Simulation summary

WNiIrCo [Ama2] / v2-sregTM / D(E) averaged from about 0.4 eV below to about 0.4 eV above EF: 0.783 states/eV per atom / degree of spin polarisation around EF: -13.28 % / maximum site-projected spin moment: 0.973 μB